First-principles data

At the DFT-LDA level, RhNiCu4 (P4/mmm) shows a lowest zone-centre optic mode frequency (negative when imaginary) of 94.81 1/cm. At the MACE-MPA-0 (machine-learned potential) level, Hf2ZrIrAu2Al3 (Amm2) shows a lowest zone-centre optic mode frequency (negative when imaginary) of 84.76 1/cm. At the SevenNet-l3i5+D3(BJ) (machine-learned potential) level, Sr4O3F2 (C2/m) shows a lowest zone-centre optic mode frequency (negative when imaginary) of 80.50 1/cm. At the rVV10 level, HfVSe4 (P2_1/m) shows a lowest zone-centre optic mode frequency (negative when imaginary) of 45.45 1/cm.